Calculated properties

crystal	space group	case	method	remark	substitution energy E_sub [eV]
B20 PdAl	-	Mg substitutional on Pd, sublattice concentration 1/16	SevenNet-l3i5 (machine-learned potential)	-	1.50
Ta2CoAl3	No. 166	Hf substitutional on Ta, sublattice concentration 1/8	vdW-DF3-opt2	-	-0.13
Ba2Ag2AsSb	P-6m2	Si substituting for As, 1 in 4	AM05	doubtful: it includes the strain energy of another functional's geometry	1.45
yavapaiite-type SrGeP2O8	No. 12	Pb substitutional on Ge, sublattice concentration 1/4	SevenNet-0 (machine-learned potential)	-	2.70